DFT results

tetragonal Ti₄PtLi (P4/mmm, #123), -2.4% biaxial strain in the (110) plane, other dimensions held / DFT (PBEsol) / density of states within about 0.2 eV of the Fermi level: 0.552 states/eV per atom / energy relative to the unstrained cell: 10.97 meV/atom / mean in-plane stress, positive in tension: -4.905 GPa
ScHfZnIn (P4mm) / WC / density of states within about 0.2 eV of the Fermi level: 0.755 states/eV per atom / mean Fermi velocity: 2.446 10⁵ m/s
trigonal CdLaPt₂Al₂ (P3̄m1, #164) / mBEEF / density of states within about 0.2 eV of the Fermi level: 0.412 states/eV per atom
CuSe (Pmmn), on the lattice of CuTe / LAK / density of states within about 0.2 eV of the Fermi level: 0.617 states/eV per atom